Task: estimate the RPBE//r2SCAN+rVV10 result for the reaction La* + 3 F* + 2 N2H4(g) → La vacancy + LaF3(N2H4)2(g) at a top La atom (originally bonded to 9 F) on LaF<sub>3</sub> (0001) (surface area of 1.33 nm² per cell) (remark: not checked against measurements).
Answer: overall reaction energy per atom removed 1.77 eV

Task: estimate the GGA-PBEsol result for monoclinic P21/c Hf<sub>0.5</sub>Zr<sub>0.5</sub>O<sub>2</sub> with 6.25% cation-site Er doping and 1.56% of O sites vacant for charge compensation (σ = 0, single SQS configuration, Hf<sub>15</sub>Zr<sub>15</sub>Er<sub>2</sub>O<sub>63</sub>) (remark: not checked against measurements).
Answer: energy relative to the polar Pca21 phase -47.1 meV per formula unit